First-principles data

## interstitial H near the interface of amorphous HfO2 on monolayer WSe2, 6.7 Å into the amorphous HfO2 from interface 2, bonded to 1 O at charge +1, bonded to 2 Hf at charge -1
HISS results
remark: one site in one model; shallow levels aren't counted
stable defect charge at EF = EV of 1L-WSe2: 1 e
energetically favored charge state for a Fermi energy at the bottom of the conduction band of single-layer WSe2: -1 e